Calculated properties

AlGeSb [#164], lattice parameters set to GaGeSb values; HSE12s+SOC; DOS within ~0.2 eV of EF 0.036 states/eV per atom
ordered W1.5Mo1.5Pt [#115]; DFT-LDA; DOS within ~0.2 eV of EF 0.781 states/eV per atom
MoNa2Br6 [#148], uniaxial [11-20] strain of -3%; r2SCAN meta-GGA; DOS within ~0.2 eV of EF 0.388 states/eV per atom; spin polarization P close to the Fermi level 100 %; highest spin moment of any atom 1.684 μB
ZrV3Ru4 [P4/mmm]; DFT (PBEsol); DOS within ~0.2 eV of EF 1.162 states/eV per atom; spin polarization P close to the Fermi level 28.74 %; modulus of rigidity (Hill average) 69.00 GPa; polycrystalline Young's modulus (Hill) 188.6 GPa; C11 334.8 GPa; C12 181.8 GPa
VMoC [#11]; GAM; DOS within ~0.2 eV of EF 0.503 states/eV per atom
CuLa [#194], lattice parameters set to LaIr values; DFT (PBEsol); DOS within ~0.2 eV of EF 1.292 states/eV per atom; direction-averaged Drude plasma frequency 4.250 eV; bare in-plane plasma frequency ωp,ab 4.490 eV; intraband plasma energy for polarisation parallel to the c axis 3.724 eV; ρ0λ averaged over transport directions 11.12 10⁻¹⁶ Ω m²; ρλ perpendicular to the c-axis 9.815 10⁻¹⁶ Ω m²
BiZrTi [#139]; r2SCAN meta-GGA; DOS within ~0.2 eV of EF 1.049 states/eV per atom
W8TaZr [#2]; r2SCAN meta-GGA; DOS within ~0.2 eV of EF 0.433 states/eV per atom
cubic FeBaO3, under 3 GPa; DFT (PBEsol); DOS within ~0.2 eV of EF 0.227 states/eV per atom; spin polarization P close to the Fermi level -24.70 %; highest spin moment of any atom 2.732 μB
Al5Ag [#47]; vdW-DF-cx (remark: doubtful); DOS within ~0.2 eV of EF 0.329 states/eV per atom
XA-type CoFe2Si, -0.75% biaxial strain parallel to (001); PBEsol+SOC; DOS within ~0.2 eV of EF 0.436 states/eV per atom; highest spin moment of any atom 2.591 μB; maximum on-site orbital magnetic moment (absolute value) 0.047 μB
fluorite-type CoSi2 [#225]; WC; DOS within ~0.2 eV of EF 0.343 states/eV per atom; average electron speed at the Fermi level 7.490 10⁵ m/s
SnCd3SSe3 [R3m], at 0.5 GPa; r2SCAN meta-GGA; DOS within ~0.2 eV of EF 0.100 states/eV per atom
SrCuZnGa2 [I-4m2], on the lattice of SrAuZnGa2; rVV10; DOS within ~0.2 eV of EF 0.496 states/eV per atom
bcc V, uniaxial [111] strain of +0.75%; DFT-LDA (remark: doubtful: the average over energy may be far from the value at the Fermi level itself, and can even change the other way); DOS within ~0.2 eV of EF 1.804 states/eV per atom
Y4CuZn2Al [R-3m]; HSE06 hybrid DFT; DOS within ~0.2 eV of EF 0.575 states/eV per atom
CuNi2Y2 [#71]; PBEsol+SOC; DOS within ~0.2 eV of EF 0.604 states/eV per atom
Ti2Rh4SiGe [Cmmm], +0.75% biaxial strain in the (001) plane; OFR2; DOS within ~0.2 eV of EF 0.368 states/eV per atom; E_strained − E_unstrained 2.318 meV per atom; average in-plane normal stress (+ tensile, − compressive) 3.603 GPa
Pt2PdFe [#123], uniaxial [110] strain of +0.75%; N12; DOS within ~0.2 eV of EF 1.152 states/eV per atom; highest spin moment of any atom 3.034 μB; E_strained − E_unstrained 0.584 meV per atom; axial stress under uniaxial loading (tensile positive) 1.773 GPa
AlNiPtHf [#216]; MS-PBEl; DOS within ~0.2 eV of EF 0.600 states/eV per atom; average electron speed at the Fermi level 4.625 10⁵ m/s
NbAgCo3Ni [R3m]; vdW-DF-cx; DOS within ~0.2 eV of EF 1.074 states/eV per atom; spin polarization P close to the Fermi level -46.52 %; highest spin moment of any atom 0.993 μB
NiFeTi4 [#123]; HSE06 hybrid DFT; DOS within ~0.2 eV of EF 0.564 states/eV per atom
InScLiCa [#216]; DFT (PBEsol); DOS within ~0.2 eV of EF 0.725 states/eV per atom; average electron speed at the Fermi level 3.030 10⁵ m/s
GaInZn4Sr2Ge2 [#38]; r²SCAN+SOC; DOS within ~0.2 eV of EF 0.223 states/eV per atom
MgAu2Hf [#123]; HSE06 hybrid DFT; DOS within ~0.2 eV of EF 0.545 states/eV per atom; average electron speed at the Fermi level 6.744 10⁵ m/s
MoTi [#227]; LAK; DOS within ~0.2 eV of EF 1.508 states/eV per atom; average electron speed at the Fermi level 3.856 10⁵ m/s
Ni2B [#140], under 6 GPa; HSE06 hybrid DFT; DOS within ~0.2 eV of EF 0.369 states/eV per atom
GaTaHf [#129]; r²SCAN+rVV10; DOS within ~0.2 eV of EF 0.691 states/eV per atom
RuIrCuAl3 [P2/m]; r2SCAN meta-GGA; DOS within ~0.2 eV of EF 0.382 states/eV per atom; direction-averaged Drude plasma frequency 5.639 eV; ρ0λ averaged over transport directions 12.44 10⁻¹⁶ Ω m²
CdSn3O4 [Amm2], +2% biaxial strain in the (001) plane; PBEsol+D3(BJ); DOS within ~0.2 eV of EF 0.054 states/eV per atom
Ga3Al5 [Cmmm]; TM (remark: doubtful: the cell isn't fully relaxed); DOS within ~0.2 eV of EF 0.394 states/eV per atom
NbTiSr2O6 [#87], lattice parameters set to Sr2AlNbO6 values; MS1; DOS within ~0.2 eV of EF 0.203 states/eV per atom